Q: What does r2SCAN, of the electrons alone, at long wavelengths give for Lu2Sn2O7 (Fd-3m)?
A: The birefringence magnitude is 0.000 and the optical refractive index is 2.015.

Task: estimate the r2SCAN, of the electrons alone, at long wavelengths result for cubic HfTe3O8 (Ia-3).
Answer: birefringence magnitude 0.000 and optical refractive index 2.062

Task: estimate the r2SCAN, of the electrons alone, at long wavelengths result for monoclinic Pb2BeSi2O7 (C2/c).
Answer: birefringence magnitude 0.074 and optical refractive index 1.962

Q: What does r2SCAN, of the electrons alone, at long wavelengths give for Sr2HfGeO6 (I4/m)?
A: The birefringence magnitude is 0.007 and the optical refractive index is 2.003.

Task: estimate the r2SCAN, of the electrons alone, at long wavelengths result for monoclinic CaYMgTaO6 (Pc).
Answer: birefringence magnitude 0.040 and optical refractive index 2.000

Task: estimate the HSE06, of the electrons alone, at long wavelengths result for SrTh(BO3)2 (Pmc21).
Answer: birefringence magnitude 0.089 and optical refractive index 1.799

Q: What does r2SCAN, of the electrons alone, at long wavelengths give for NdSm2Ta3O12 (P2/c)?
A: The birefringence magnitude is 0.109 and the optical refractive index is 2.081.

Q: What does r2SCAN, of the electrons alone, at long wavelengths give for orthorhombic Ba3Nd2Ag2O5Te2 (Cmc2_1)?
A: The birefringence magnitude is 0.093 and the optical refractive index is 2.365.

Q: What does r2SCAN, of the electrons alone, at long wavelengths give for trigonal barium protactinium oxide (BaPa2O6) (P-31m)?
A: The birefringence magnitude is 0.310 and the optical refractive index is 1.928.